Simulation summary

α-AlLiO2 in R-3m, #166, +2.4% biaxial (0001) strain at constant perpendicular cell length; HSE06; computed min. direct gap 7.730 eV